Computed values

[DFT (r2SCAN)] HfSTe, freestanding sheet, -1% in-plane biaxial strain: electron affinity = 4.66 eV